Computed values

Q: What does transition-state theory on ωB97M-V//r2SCAN+rVV10 with a CCSD(T) cluster correction give for the etch step (*O)2(*S)SiF + H2O(g) → (*O)(*S)SiF(OH) + *OH (H2O breaking the Si-O back bond; S in place of one of the site's O neighbours) on α-cristobalite SiO$_{2}$(101) with 4.9 Q3 silanols per nm² (1.63 nm² cell) (remark: r2SCAN+rVV10 missed its lab check on barriers)?
A: The log10 of the reaction rate per free site (s⁻¹) from the gas at 1 Torr and 25 °C is -21.8, the log10 of the reaction rate per free site (s⁻¹) from the gas at 1 Torr and 250 °C is -11.7, the log10 of the reaction rate per free site (s⁻¹) from the gas at 1 Torr and 600 °C is -6.2, the common logarithm of the elementary-step rate constant in s⁻¹ at 25 °C, referenced to the adsorbed state is -20.7, the common logarithm of the elementary-step rate constant in s⁻¹ at 250 °C, referenced to the adsorbed state is -6.8 and the common logarithm of the elementary-step rate constant in s⁻¹ at 600 °C, referenced to the adsorbed state is 0.6.

Q: What does transition-state theory on rev-vdW-DF2//r2SCAN+rVV10 give for the reaction O-H* + WF6 → O-WF5* + HF (first ligand exchange) on Ge(100)-(2×1) with one OH and one H per dimer, all OH on the same side of the dimer row (1.28 nm² cell) (remark: r2SCAN+rVV10 missed its lab check on barriers)?
A: The log10 of the reaction rate per free site in s⁻¹ from the gas at 1 Torr and 100 °C is 0.3, the log10 of the reaction rate per free site in s⁻¹ from the gas at 1 Torr and 200 °C is 0.4, the log10 of the reaction rate per free site in s⁻¹ from the gas at 1 Torr and 300 °C is 0.4, the log10 of the reaction rate per free site in s⁻¹ from the gas at 1 Torr and 400 °C is 0.5, the log k (base 10, s⁻¹) referenced to the adsorbed state, T = 100 °C is 4.5 and the log k (base 10, s⁻¹) referenced to the adsorbed state, T = 200 °C is 6.3.

Task: estimate the transition-state theory on rev-vdW-DF2//r2SCAN+rVV10 result for the etch step (*Ge)2(*SiH)GeH + HF(g) → (*Ge)2GeHF + *SiH2 (HF breaking the Ge-Si dimer bond) on Si$_{0.5}$Ge$_{0.5}$(100)-(2×1) with its dimer atoms each bearing one H (1.22 nm² cell) (remark: r2SCAN+rVV10 missed its lab check on barriers; one random arrangement of the alloy).
Answer: log10 of the reaction rate per free site (s⁻¹) from the gas at 1 Torr and 25 °C -16.6, log10 of the reaction rate per free site (s⁻¹) from the gas at 1 Torr and 250 °C -8.0, log10 of the reaction rate per free site (s⁻¹) from the gas at 1 Torr and 600 °C -3.3 and common logarithm of the elementary-step rate constant in s⁻¹ at 25 °C, referenced to the adsorbed state -9.5

Task: estimate the transition-state theory on rev-vdW-DF2//r2SCAN+rVV10 result for the etch step H2O2(g) → H2O (near the surface, with no covalent bond to it) + O (on a further Si and its neighbour Si), with the surface's Si-Si parted (the first reaction of H2O2 near the Si-Si dimer bond of (*Si)2(*SiH)SiH; biaxially strained by +2%) on Si(100)(2×1) with two H atoms per dimer (one on each Si) (1.23 nm² cell) (remark: r2SCAN+rVV10 missed its lab check on barriers; another bond may react more easily).
Answer: log10 of the reaction rate per free site in s⁻¹ from the gas phase at 1 Torr and 25 °C -3.0, log10 of the reaction rate per free site in s⁻¹ from the gas phase at 1 Torr and 250 °C -0.8, log10 of the reaction rate per free site in s⁻¹ from the gas phase at 1 Torr and 600 °C 0.7, decadic logarithm of the barrier-crossing rate constant in s⁻¹ from the adsorbed state at 25 °C 2.2, decadic logarithm of the barrier-crossing rate constant in s⁻¹ from the adsorbed state at 250 °C 6.2 and decadic logarithm of the barrier-crossing rate constant in s⁻¹ from the adsorbed state at 600 °C 8.4